| formula | symmetry | system | method | remark | result | experimental value |
|---|---|---|---|---|---|---|
| Sn₂Pt₂Ac | C2/m | (201) face | r²SCAN | - | surface energy 0.93 J/m^2 | - |
| LuCCl | C2/m | - | r2SCAN+rVV10 | - | ΔE_f -1.48 eV/atom | - |
| Os₁₀Ru₂B₁₅ | Cmcm | - | r²SCAN | - | ΔE_f -0.29 eV/atom | - |
| LuSF | R-3m | - | r²SCAN | - | theoretical density 6.82 g/cc; energy relative to competing phases 15 meV atom⁻¹; crystal binding energy relative to isolated atoms 5.95 eV/atom | LuSF (hexagonal β, P63/mmc): density 6.73 g/cm³ (X-ray density) |
| ThLa₃N₄ | Pm3̄m | - | r²SCAN | - | calculated band-gap energy 0.00 eV | - |
| Lu2O2ICl | P4mm | - | r2SCAN+rVV10 | - | theoretical density 7.62 g/cc; energy relative to competing phases 44 meV atom⁻¹; crystal binding energy relative to isolated atoms 6.10 eV/atom | - |
| AcRh | Pm-3m | - | PBE | - | net magnetic moment μ 0.00 μ_B/atom | - |
| HfCs₂O₃ | Cmce | - | HSE06 | - | calculated lowest direct bandgap 4.79 eV; theoretical density 5.40 g/cc; energy relative to competing phases 58 meV atom⁻¹ | - |
| ZnCuS₂ | P4̄m2 | (100) face | r²SCAN | - | surface energy 0.57 J/m^2 | - |
| EuCs₂Br₄ | I4/mmm | - | the free ion's multiplets | - | μ_eff (free f ion, 300 K) 7.9 Bohr magnetons | - |
| Be₃Ni | Pm3̄m | (111) face, treated as non-magnetic | PBE | - | surface energy 1.97 J/m^2 | - |
| AuW₂Hf | P4/nmm | (001) face | r2SCAN+rVV10 | - | work function 4.94 eV | - |
| H2N–Si–O–Si(O)–H dimers | - | - | VASP (PBE, half hole) | - | shift of the oxygen 1s core level -0.83 eV; Si 2p core-level shift of the left atom 1.37 eV | - |
| CrErSr₃O₆ | R3̄c | - | r²SCAN | - | theoretical density 6.24 g/cc; energy relative to competing phases -34 meV atom⁻¹ | - |
| TiHCl | R3̄m | - | r2SCAN+rVV10 | - | E_exf per unit area 18.6 meV/Å² | - |
| Al₂Ga₂₈In₆N₃₆:Ca | - | - | VASP (PBE+U) | - | energy of the defect level above the VB edge 0.5647 eV; log₁₀ of the hole capture coefficient C_p -5.76 cm³/s; DLTS peak temperature T_m 247 K; PL energy 1.59 eV | - |
| WPdS₂ | P6₃mc | (101̄0) face | r2SCAN+rVV10 | - | work function 4.95 eV | - |
| aluminum-doped 4H-SiC with a doping concentration of 10^20.4 cm⁻³, grown at 2200 °C and anion share 1 | - | - | VASP (PBEsol) | - | log₁₀ of the free-hole density n_h in cm⁻³ 20.40; acceptor ionization energy E_A 0.160 eV; solid solubility as log10(atoms/cm³) 20.70; supersaturation (μ − μ_sat) -0.298 eV | - |
| Gd3O4Br | R-3m | - | BEEF-vdW | - | mean atomic volume 17.9 Å³/atom | - |
| VV⁰ in 3C-SiC at (+2, +2, −2)% strain | - | - | r2SCAN with broken-symmetry determinants | - | singlet–triplet splitting E(singlet) − E(triplet) 0.18 eV | - |
| ZrO(TeO3) | P21/c | (100) surface | r2SCAN+rVV10 | - | depth of the valence band maximum below the vacuum level in semilocal DFT 5.86 eV; E_vac − E_CBM (semilocal DFT) 1.97 eV | - |
| Ge with 40% Si, doped with 10^18.6 cm⁻³ Ga, grown at 900 °C | - | - | HSE (25% exact exchange in Si, 33% in Ge) defect energies with mass action | an upper limit | decimal logarithm of the compensation charge density in cm⁻³ 12 | - |
| Ca5Pd2Pb | I4/mcm | - | r²SCAN | - | net magnetic moment μ 0.00 μ_B/atom | - |
| PtGeP | Pbca | (001) surface, another cut | r2SCAN+rVV10 | - | work function 4.59 eV | - |
| HgSr₂Br₆ | R3̄ | - | HSE06 | - | calculated band-gap energy 3.28 eV | - |
| zinc-doped GaAs with a dopant concentration of 10^20.7 cm⁻³, annealed at 550 °C after growth at 1000 °C, an anion share of 0.69 and a hydrogen partial pressure of 10^−1 bar | - | - | HSE (33% exact exchange) defect energies in mass action | - | log₁₀ of the free-hole density n_h in cm⁻³ 20.52; supersaturation (μ − μ_sat) 0.142 eV | - |
| BaPd2Si | Pnma | (101) surface | r²SCAN | - | surface energy 0.85 J/m^2 | - |
| Hf₂FrN₃ | P3̄m1 | (0001) face | r2SCAN+rVV10 | - | IP 1.42 eV | - |
| NbMgN₂ | R3̄m | - | r²SCAN | - | theoretical density 5.78 g/cc; crystal binding energy relative to isolated atoms 5.65 eV/atom; DOS at the Fermi level 0.30 per eV per atom | - |
| half-Heusler niobium iron antimonide | - | (331) face, treated as non-magnetic | r2SCAN+rVV10 | may be polar | surface energy 2.50 J/m^2 | - |
| W-4Os (ε_glide = −1%, ε_normal = +1%) | - | - | VASP (PBE) with frozen cores | - | G 156 GPa; C′ 163 GPa; Peierls–Nabarro stress 0.315 GPa | - |
| Os₂BaSi₂ | I4/mmm | - | PBE | - | net magnetic moment μ 0.00 μ_B/atom | - |